DFT results

montroydite (HgO) in Pnma was studied in PBEsol+D3(BJ) (remark: doubtful: it relaxed to a cell whose proportions differ from the given one's by over 8%), where its lowest optical phonon at the zone centre (negative if imaginary) equals 42.45 cm⁻¹.
Within PET-OMAD-S (machine-learned potential), AlW₄Mo₅ intermetallic in No. 123 is found to have a lowest optical phonon at the zone centre (negative if imaginary) of 53.72 cm⁻¹.
C6H6INO in P21 was studied in HSE06+D3(BJ), where its lowest optical phonon at the zone centre (negative if imaginary) equals 26.15 cm⁻¹.
Mg₇S₂Te₅ in No. 160 was studied in MACE-MPA-0 (machine-learned potential), where its lowest optical phonon at the zone centre (negative if imaginary) equals 21.77 cm⁻¹.
wurtzite AlAs in P63mc (+2% uniaxial strain along [0001]) was studied in PBEsol, where its lowest optical phonon at the zone centre (negative if imaginary) equals 69.91 cm⁻¹, its mean electronic relative permittivity equals 9.627 and its long-wavelength refractive index (mean over directions) equals 3.103. When unstrained AlAs (zinc-blende, F-43m) is measured, the electronic permittivity is 8.2. When unstrained AlAs (zincblende, F-43m) is measured, the refractive index is 3.178 (at 573 nm).
Within SevenNet-l3i5+D3(BJ) (machine-learned potential), CAl₄Cl₆O in No. 160 is found to have a lowest optical phonon at the zone centre (negative if imaginary) of -113.4 cm⁻¹.
Within PET-OMAD-S (machine-learned potential), ZrSc2Pt3Hg3 in Amm2 is found to have a lowest optical phonon at the zone centre (negative if imaginary) of 51.96 cm⁻¹.
Within PET-OMAD-S+D3(BJ) (machine-learned potential), CS₂ in No. 136 (+2.25% equibiaxial strain in (001), other strain components zero) (remark: doubtful: it relaxed to a cell whose proportions differ from the given one's by over 8%) is found to have a lowest optical phonon at the zone centre (negative if imaginary) of 38.42 cm⁻¹.
Ga2CO in R-3m was studied in MACE-MPA-0 (machine-learned potential), where its lowest optical phonon at the zone centre (negative if imaginary) equals -25.14 cm⁻¹.
Within PET-OMAD-S (machine-learned potential), lead tin mercury sulfide (PbSn₂HgS₄) in No. 10 is found to have a lowest optical phonon at the zone centre (negative if imaginary) of 38.36 cm⁻¹.
calcium iridium platinum oxide (Ca₂IrPtO₆) in No. 164 was studied in MACE-MPA-0 (machine-learned potential), where its lowest optical phonon at the zone centre (negative if imaginary) equals -181.7 cm⁻¹.
Within MACE-MPA-0 (machine-learned potential), Fe₅Sn₇ intermetallic in No. 107 is found to have a lowest optical phonon at the zone centre (negative if imaginary) of 56.33 cm⁻¹.